First-principles data

According to PBEsol, Li$_2$InAlSeS$_3$ in P1 (-1.6% biaxial strain in the (001) plane) has a volume per atom of 21.5 Å3/atom. According to PET-OMAD-S (machine-learned potential), HgZn4S5 in I-4 has a formation energy from the elements of -0.69 eV per atom.